| compound | system | functional | remark | C_Q(⁷¹Ga) [MHz] | η (EFG) |
|---|---|---|---|---|---|
| amorphous InGaZnO4 | Ga atom (bonded to 4 O; 3.36 Å from the defect) at interstitial H (charge -1; as H on metal; nearest metals Zn at 1.7 Å, In at 1.9 Å, Zn at 2.6 Å, Zn at 3.4 Å and Ga at 3.4 Å) | r²SCAN | such values missed their lab check; a learned potential made the glass; usually not the lowest form at this charge | 22.6 | 0.88 |